Computed values

| formula | case | functional | remark | result |
|---|---|---|---|---|
| clean (100)-oriented TiN surface | reaction NiCp2 → Ni(C5H5)* + C5H5* (NiCp2 = bis(cyclopentadienyl)nickel) at a full inhibitor layer of aniline (bound by aniline → C6H6N* + ½ H2; 4.5 per nm²), 1.78 nm² surface unit cell | rev-vdW-DF2//r²SCAN+rVV10 | not checked against measurements; from a constrained structure, not a true saddle | energy of the transition state with respect to the separated reactants 7.46 eV; increase in TS energy caused by the inhibitor, relative to the uninhibited surface, each at its best site 8.97 eV |
| bare tungsten(110) | reaction MoOCl4 → MoOCl3* + Cl* at a full inhibitor layer of aniline (bound by aniline → C6H6N* + ½ H2; 2.7 per nm²), 1.48 nm² surface unit cell | rev-vdW-DF2//r²SCAN+rVV10 | not checked against measurements | energy of the transition state with respect to the separated reactants -0.19 eV; activation barrier from the adsorbed state 2.61 eV; final-state energy with products adsorbed, relative to reactants at infinite separation -3.25 eV |
| amorphous SiO₂ surface bearing 4.1 OH groups per nm² | reaction OH* + Si(OH)(OtBu)3 → C12H27O4Si* + H2O (Si(OH)(OtBu)3 = tris(tert-butoxy)(hydroxy)silane) at a full inhibitor layer of (dimethylamino)trimethylsilane (bound by SiMe3(NMe2) + H* → SiC3H9* + C2H7N; 2.8 per nm²), less one molecule per cell,, 1.45 nm² surface unit cell | r²SCAN+rVV10 | not checked against measurements; one patch of a glass that a learned potential made; the slab has a lower form | energy of the transition state with respect to the separated reactants 0.62 eV; activation barrier from the adsorbed state 1.55 eV; increase in TS energy caused by the inhibitor, relative to the uninhibited surface, each at its best site 0.68 eV; final-state energy with products adsorbed, relative to reactants at infinite separation -0.01 eV; net reaction energy with reactants and products at infinite separation 0.35 eV |
| amorphous HfO2 with 6.7 OH per nm² | reaction O-H* + HfCp(NMe2)3 → O-Hf(C5H5)(NMe2)2* + HNMe2 (HfCp(NMe2)3 = (cyclopentadienyl)tris(dimethylamido)hafnium) at a full inhibitor layer of 1-hexyne (bound by BuCCH + OH* → C6H9* + H2O; 5.0 per nm²), 1.19 nm² cell | optB88-vdW//r²SCAN+rVV10 | not checked against measurements; from a constrained structure, not a true saddle; one patch of a glass that a learned potential made | energy of the transition state with respect to the separated reactants 6.99 eV; activation barrier from the adsorbed state 8.13 eV; increase in TS energy caused by the inhibitor, relative to the uninhibited surface, each at its best site 8.72 eV |